{"formula": "Pd₅BiSe₂", "sg": "I4/mmm", "case": "2D sheet, layer count 2", "xc": "r2SCAN+D3(BJ)", "remark": "doubtful", "DOS within ~0.2 eV of EF [states/eV per atom]": 0.536}
{"formula": "orthorhombic BeSiN2", "sg": "Pna21", "case": "Se substituting for N (site 2 of 2), 1 in 32", "xc": "r2SCAN meta-GGA", "remark": "doubtful: the cell isn't fully relaxed", "energy of substitution [eV]": 7.37}
{"formula": "GdPt2Ge2", "sg": "P4/nmm", "xc": "PET-OMat-S (machine-learned potential)", "E_f [eV atom⁻¹]": -0.90}
{"formula": "HgNO₃I", "sg": "Pnma", "xc": "vdW-DF2", "calculated maximum bandgap in the neighbourhood of the Fermi energy [eV]": 2.596, "calculated E_gap (HOMO-LUMO) [eV]": 2.596}
{"formula": "HfAg3S4", "sg": "P-43m", "case": "neutral Ag-on-Hf antisite, 32-atom cell, from the pure elements", "xc": "r2SCAN meta-GGA", "ΔEf [eV]": 7.15}
{"formula": "BaPdAg2", "sg": "R-3m", "case": "(11-20) surface, 6.9 Å film", "xc": "HLE17", "DOS within ~0.2 eV of EF [states/eV per atom]": 0.631}
{"formula": "CoNi5", "sg": "P4/mmm", "xc": "HSE06 hybrid DFT", "calculated band-gap energy [eV]": 0.00}
{"formula": "TiMo₃", "sg": "Fm3̄m", "case": "(110) surface, 8.8 Å thick", "xc": "HSE06 hybrid DFT", "calculated band-gap energy [eV]": 0.00}
{"formula": "Mn₂Zn₅", "sg": "C2/c", "case": "(110) surface, 8.6 Å thick", "xc": "DFT (PBEsol)", "remark": "not the ground state", "E_vac − EF [eV]": 4.34}
{"formula": "In₄Al₂N₃P₃", "sg": "Cm", "case": "Se_P (next to 2 Al and 2 In), substitution level 1/9", "xc": "r2SCAN meta-GGA", "DOS within ~0.4 eV of EF [states/eV per atom]": 0.070}
{"formula": "Ti₃Nb₂Al₂", "sg": "R3̄m", "xc": "PET-OMat-S (machine-learned potential)", "E_f [eV atom⁻¹]": -0.25}
{"formula": "Mn₅Fe₂Ni₃", "sg": "P4/mmm", "case": "(110) surface, 6.0 Å thick", "xc": "DFT (PBEsol)", "remark": "doubtful", "E_vac − EF [eV]": 4.80}
{"formula": "wolframite-type gallium orthotantalate", "case": "Zr_Ga, 12.5% Zr-doped", "xc": "r2SCAN meta-GGA", "a [angstrom]": 4.634, "b lattice parameter [angstrom]": 5.592, "c-axis length [angstrom]": 5.007, "mean dopant-site bond length (CN = 6) [angstrom]": 2.090, "atomic volume change ΔΩ/Ω0 [%]": 2.019}
{"formula": "Ga₂BN₃", "sg": "Imm2", "case": "(100) surface, 4.4 Å thick", "xc": "r2SCAN meta-GGA", "calculated lowest direct band-gap energy E_dir [eV]": 1.488}
{"formula": "MgSn₂HgTe₄", "sg": "P2/m", "case": "neutral Liᵢ, 32-atom host supercell, chemical potentials taken from the elemental phases", "xc": "PET-OMat-S (machine-learned potential)", "ΔEf [eV]": -0.90}
{"formula": "In2Al3P3As2", "sg": "Cm", "xc": "r2SCAN meta-GGA", "E_f [eV atom⁻¹]": -0.56}
{"formula": "In₄Se₃S", "case": "As_Se (site 3 of 3) in a sheet, substitution level 1/12", "xc": "DFT-LDA", "remark": "doubtful", "electron affinity [eV]": 5.67}
{"formula": "Mn₂Ge", "sg": "P6₃/mmc", "case": "(101̄0) surface, 3.6 Å thick", "xc": "r2SCAN meta-GGA", "remark": "doubtful: it includes the strain energy of another functional's geometry", "surface energy per unit area [J m⁻²]": 1.20}
{"formula": "MgZn₃O₄", "sg": "Pmmm", "xc": "MS-B86bl", "E_f [eV atom⁻¹]": -1.52}
{"formula": "NaLiTe", "sg": "Pnma", "case": "(010) surface, 4.6 Å thick", "xc": "DFT-LDA", "electron affinity [eV]": 2.50}
{"formula": "RbLiCd₃O₄", "sg": "Cm", "case": "(010) surface, 7.3 Å thick", "xc": "HSE06 hybrid DFT", "calculated band-gap energy [eV]": 2.27}
{"formula": "Hf2IrSi2", "sg": "Immm", "xc": "PET-MAD-S 1.6 (machine-learned potential)", "volume [A^3/atom]": 16.2}
{"formula": "Na₂AgBi₃ZrS₈", "sg": "C2/m", "xc": "HSE06 hybrid DFT", "conduction-band effective mass [m_0]": 0.25}
{"formula": "ZnAl2SeTe3", "sg": "P1", "case": "neutral Se-on-Al antisite (site 1 of 2), 35-atom cell", "xc": "HISS", "calculated E_gap (HOMO-LUMO) [eV]": 0.898, "total magnetization of the cell [μ_B]": 1, "highest spin moment of any atom [μ_B]": 0.198}
{"formula": "Ga4TeSeS2", "sg": "Pm", "xc": "DFT-LDA", "conduction-band effective mass [m_0]": 0.18}
{"formula": "wurtzite MgTe", "sg": "P63mc", "case": "Li substituting for Mg, 25% Li", "xc": "PBEsol+D3(BJ)", "remark": "doubtful", "total magnetization of the cell [μ_B]": 0.437, "highest spin moment of any atom [μ_B]": 0.147}
{"formula": "Ta₃NbS₈", "sg": "Immm", "xc": "DFT-LDA", "remark": "doubtful: it includes the strain energy of another functional's geometry", "enthalpy of mixing ΔH_mix from the P42/mnm end members NbS₂ and TaS₂ [meV per atom]": -2.394}
{"formula": "SiO2", "sg": "P1", "case": "H substituting for O (site 3 of 8), 1 in 32", "xc": "DFT (PBEsol)", "a [angstrom]": 5.030, "b lattice parameter [angstrom]": 7.056, "c-axis length [angstrom]": 7.087, "mean dopant-site bond length (CN = 2) [angstrom]": 1.929, "atomic volume change ΔΩ/Ω0 [%]": 0.151}
{"formula": "Cd₂Hg₃S₃Se₂", "sg": "Imm2", "case": "(010) surface, 6.3 Å thick", "xc": "HSE06 hybrid DFT", "surface energy per unit area [J m⁻²]": 0.27}
{"formula": "Mg₂SeI₂", "case": "2D sheet", "xc": "HSE12s", "electron affinity [eV]": 3.39}
{"formula": "Ti3CoS6", "sg": "R-3", "xc": "r2SCAN meta-GGA", "DOS within ~0.2 eV of EF [states/eV per atom]": 0.538}
{"formula": "anticotunnite lithia", "case": "Re_Li (3-fold site), 12.5% Re-doped", "xc": "mTASK", "remark": "doubtful: the moment doesn't fit the electron count, so bands are partly filled on this k-mesh", "calculated E_gap (HOMO-LUMO) [eV]": 0.000}